r²SCAN with HSE06 band edges gives crystalline Zr3AlN4 on amorphous ZrO2 (remark: a learned potential made the glass; doubtful) a hole barrier of 2.709 eV.

r²SCAN+rVV10 with HSE06 band edges predicts that InSb(111)A on a rhombohedral Al2O3(0001) substrate has a valence offset (film less substrate) of 2.78 eV and a conduction offset (film less substrate) of -5.33 eV.